Computed values

* ScMn₄Al₈ (I4/mmm), neutral Al on the Mn site, 26-atom simulation cell, with respect to the elemental phases: BLYP (remark: doubtful: it includes the strain energy of another functional's geometry) defect formation energy 0.71 eV
* SiO2 (P1), neutral O vacancy (site 2 of 8), 24-atom cell, O-rich: HSE06 (remark: doubtful: it includes the strain energy of another functional's geometry) defect formation energy 5.84 eV
* SrPtAl₆ (P4/mmm), neutral Sr self-interstitial, 32-atom simulation cell, with respect to the elemental phases: rVV10 (remark: doubtful: it includes the strain energy of another functional's geometry) defect formation energy 2.85 eV
* Ag₅Cu₆Al (Cm), neutral Ag monovacancy (next to 7 Ag and 6 Cu), 36-atom simulation cell, with respect to the elemental phases: BEEF-vdW (remark: doubtful: it includes the strain energy of another functional's geometry) defect formation energy 0.73 eV
* HgC4N2H4Br2 (C2/m), neutral C vacancy, 26-atom cell, from the pure elements: r2SCAN+D3(BJ) (remark: doubtful: the cell's symmetry or starting geometry may have kept it from a lower structure) defect formation energy 2.88 eV
* Hf₃ZrC₂N₂ (R3m), neutral C monovacancy (next to 6 Hf), 32-atom simulation cell, with respect to the elemental phases: HSE06 (remark: doubtful: it includes the strain energy of another functional's geometry) defect formation energy 2.32 eV
* InAl2N3 (Imm2), neutral H interstitial, 54-atom cell, from the pure elements: r2SCAN+D4 defect formation energy 2.04 eV
* Cd₄SSe₃ (Pm), neutral Se on the Cd site (site 5 of 8), 32-atom simulation cell, with respect to the elemental phases: r²SCAN defect formation energy 3.43 eV
* ZrCu4Al8 (Immm), neutral Al vacancy (12-fold site), 26-atom cell, from the pure elements: BEEF-vdW (remark: doubtful: it includes the strain energy of another functional's geometry) defect formation energy -0.01 eV
* Hf₂CrN₃ (Immm), neutral H interstitial, 30-atom simulation cell, with respect to the elemental phases: SOGGA11 (remark: doubtful: it includes the strain energy of another functional's geometry) defect formation energy 2.47 eV
* Zr₃MoRu₂Si₃ (Cm), neutral Si on the Ru site, 27-atom simulation cell, with respect to the elemental phases: optB86b-vdW (remark: doubtful: it includes the strain energy of another functional's geometry) defect formation energy 1.48 eV
* V2Co2Zn (P4/mbm), neutral Co vacancy, 30-atom cell, from the pure elements: GGA-PBEsol defect formation energy 1.51 eV
* WPt₆Ag (P4/mmm), neutral W monovacancy, 32-atom simulation cell, with respect to the elemental phases: WC (remark: doubtful: it includes the strain energy of another functional's geometry) defect formation energy 2.44 eV
* cubic CsMnCl₃, neutral O interstitial, 30-atom simulation cell, with respect to the elemental phases: r2SCAN+rVV10 (remark: doubtful: it includes the strain energy of another functional's geometry) defect formation energy 1.04 eV
* YSc₅N₆ (P4/mmm), neutral Sc monovacancy (site 2 of 3), 48-atom simulation cell, with respect to the elemental phases: r²SCAN defect formation energy 10.03 eV
* Zr₅Sb₃S (P-31m), neutral Zr monovacancy (17-fold site), 54-atom simulation cell, with respect to the elemental phases: r2SCAN+rVV10 defect formation energy 1.52 eV
* RbNaIrF₆ (P312), neutral Na self-interstitial, 27-atom simulation cell, with respect to the elemental phases: LDA (remark: doubtful: it includes the strain energy of another functional's geometry) defect formation energy -3.55 eV
* HgZn₂Te₃ (Cm), neutral Zn monovacancy, 30-atom simulation cell, with respect to the elemental phases: SevenNet-l3i5 (machine-learned potential) defect formation energy 1.38 eV
* HfNb₂Ti₃C₆ (C2/m), neutral Ti on the Nb site, 36-atom simulation cell, with respect to the elemental phases: LDA (remark: doubtful: it includes the strain energy of another functional's geometry) defect formation energy -0.35 eV
* GaAl₅Sb₆ (Pmm2), neutral Sb monovacancy (site 4 of 4), 48-atom simulation cell, with respect to the elemental phases: LDA (remark: doubtful: it includes the strain energy of another functional's geometry) defect formation energy 3.53 eV
* RuPtO₄ (P2₁/c), neutral N interstitial, 24-atom simulation cell, with respect to the elemental phases: optB88-vdW (remark: doubtful: it includes the strain energy of another functional's geometry) defect formation energy 3.13 eV
* Mn₂FeCo₅B₄ (Cm), neutral Co monovacancy (site 2 of 5), 36-atom simulation cell, with respect to the elemental phases: HSE06 (remark: doubtful: it includes the strain energy of another functional's geometry) defect formation energy 1.66 eV
* Sb2SeTe2 (P-1), neutral Se-on-Te antisite (site 3 of 3), 30-atom cell, from the pure elements: rev-vdW-DF2 (remark: doubtful: it includes the strain energy of another functional's geometry) defect formation energy -0.37 eV
* ScTiIrNi (F-43m), neutral Sc monovacancy, 32-atom simulation cell, with respect to the elemental phases: MACE-MPA-0 (machine-learned potential) defect formation energy 2.33 eV